optB88-vdW predicts that Heusler YPd₂Sn has a formation energy per atom of -0.8 eV atom⁻¹.